Calculated properties

Q: What does r2SCAN give for LaPdCuIn (R3m)?
A: The mean Bader effective charge QB of La is 1.49 e, the mean Bader effective charge QB of Pd is -1.03 e, the mean Bader effective charge QB of Cu is -0.48 e and the mean Bader effective charge QB of In is 0.02 e.

Q: What does r2SCAN give for lanthanum ruthenium arsenide (La2Ru12As7) (P-6, #174)?
A: The mean Bader effective charge QB of La is 1.53 e, the mean Bader effective charge QB of Ru is -0.13 e and the mean Bader effective charge QB of As is -0.21 e.

Task: estimate the r²SCAN+U result for barium manganese iridium oxide (BaMnIrO6) (P312, #149).
Answer: mean Bader effective charge QB of Ba 1.71 e, mean Bader effective charge QB of Mn 2.01 e, mean Bader effective charge QB of Ir 2.26 e and mean Bader effective charge QB of O -1.00 e

Task: estimate the r2SCAN result for the Ti-Cr-Rh compound Ti2CrRh9 (P4/mmm, #123).
Answer: mean Bader effective charge QB of Ti 1.56 e, mean Bader effective charge QB of Cr 1.03 e and mean Bader effective charge QB of Rh -0.46 e

Task: estimate the r²SCAN+rVV10 result for Tl5Ag3P4S12 (C2/c, #15).
Answer: mean Bader effective charge QB of Tl 0.66 e, mean Bader effective charge QB of Ag 0.40 e, mean Bader effective charge QB of P 1.32 e and mean Bader effective charge QB of S -0.82 e

Task: estimate the r²SCAN+rVV10 result for C14H14N2S3 (P-1).
Answer: mean Bader effective charge QB of C -0.01 e, mean Bader effective charge QB of H 0.09 e, mean Bader effective charge QB of N -0.83 e and mean Bader effective charge QB of S 0.17 e

Task: estimate the r2SCAN result for ScCoZn2 (Cmcm).
Answer: mean Bader effective charge QB of Sc 1.51 e, mean Bader effective charge QB of Co -0.82 e and mean Bader effective charge QB of Zn -0.34 e

Q: What does r2SCAN give for the Cu-Ag compound CuAg4 (C2/m, #12)?
A: The mean Bader effective charge QB of Cu is 0.08 e and the mean Bader effective charge QB of Ag is -0.02 e.